Computed values

formula & symmetry & system & theory & remark & surface energy [J/m2] \\
\hline
(1 0 0)-oriented FeCd$_4$OSe$_4$ surface & I$\bar{4}$ & 4.5 Å film & LDA+SOC & doubtful: it includes the strain energy of another functional's geometry & 0.60 \\